When a neutral Ag vacancy (site 1 of 4) in Ag5Al3 [Cm] (32-atom cell) is calculated with HSE06, the DOS near E_F (about ±0.4 eV) is 0.217 states/eV per atom.
When a v_Cr^{×} center in manganese thiochromite (MnCr2S4) [No. 2] (supercell of 28 atoms) is calculated with PBEsol (remark: doubtful: the moment doesn't fit the electron count, so bands are partly filled on this k-mesh), the calculated gap between the highest occupied and lowest unoccupied levels is 0.000 eV.
We ran HSE06 on an Al_Si center (site 4 of 9) in Sn2GeSi9 [No. 25] (1/36 substitution) (remark: doubtful: it includes the strain energy of another functional's geometry) and found that its energy of substitution is 0.77 eV.
We ran WC on a La_Ca center in MnCaC2O6 [No. 148] (1/4 substitution) and found that its calculated largest spacing between adjacent energy levels near the Fermi level is 1.940 eV and its calculated gap between the highest occupied and lowest unoccupied levels is 0.000 eV.
We ran HSE06 on rock-salt indium(III) arsenide (remark: doubtful) and found that its DOS near E_F (about ±0.4 eV) is 0.465 states/eV per atom.
We ran r2SCAN on Mn substituting for V in alpha-V2O5 [Pmmn] (1 in 8) and found that its M_tot per cell is 2 μ_B.
When a v_Ti^{×} center (site 1 of 4) in Nb3Ti4 [No. 11] (supercell of 28 atoms) is calculated with r2SCAN, the DOS near E_F (about ±0.4 eV) is 1.336 states/eV per atom.
When Pb substituting for Sn (11-fold site) in SrSn4 [C2/c] (1 in 24) is calculated with mBEEF, the DOS near E_F (about ±0.4 eV) is 0.464 states/eV per atom.
We ran HSE06 on a v_W^{×} center (site 2 of 4) in W4TaS9Te [No. 160] (45-atom cell, chemical potentials of the pure elements) (remark: doubtful: it includes the strain energy of another functional's geometry) and found that its defect formation energy is 6.13 eV.
When the (11-20) surface of Ru2Rh2Co3 [R3m] (6.5 Å film) is calculated with vdW-DF2, the calculated energy gap is 0.00 eV.
When zinc at the boron position in BaSb₂B₂O₇ [R32, No. 155] (substituted fraction x = 1/6) is calculated with r²SCAN+D3(BJ)-ATM, the energy of substitution is 4.46 eV.
We ran MACE-MPA-0 (machine-learned potential) on a neutral Mg vacancy in Mg2YAg [Cmcm] (32-atom cell, from the pure elements) and found that its defect formation energy is 1.40 eV.